dissociation of SiHN(C(CH3)(NCH3))(CH3)* into SiN(C(CH3)(NCH3))(CH3)* and H* on Ru(10-15); harmonic transition-state theory on rev-vdW-DF2 (remark: this method missed its lab check on barriers); log10 of the forward rate constant in s⁻¹ (200 °C) 13.0; log10 of the forward rate constant in s⁻¹ (300 °C) 13.1; log10 of the forward rate constant in s⁻¹ (400 °C) 13.1; log10 of the backward rate constant in s⁻¹ (300 °C, per site at unit coverages) 7.3
loss of one H atom from adsorbed CH2CCH to the Mo(321) surface, leaving CHCCH* and H*; harmonic transition-state theory on optB88-vdW//rev-vdW-DF2 (remark: the same calculation in rev-vdW-DF2 missed its lab check on barriers); log10 of the forward rate constant in s⁻¹ (200 °C) 7.7; log10 of the forward rate constant in s⁻¹ (300 °C) 8.7; log10 of the forward rate constant in s⁻¹ (400 °C) 9.4; log10 of the backward rate constant in s⁻¹ (300 °C, per site at unit coverages) 4.2